At the PBE level, OsGa in Pm-3m (NM calculation) shows a theoretical band gap of 0.00 eV.